DFT results

Formula	Space group	Theory	Remark	Enthalpy of mixing ΔH_mix from the P4/mmm end members Ti3Pd5 and Zr3Pd5 [meV atom⁻¹]
Pd5TiZr2	I4/mmm, no. 139	HISS	doubtful: it includes the strain energy of another functional's geometry	6.189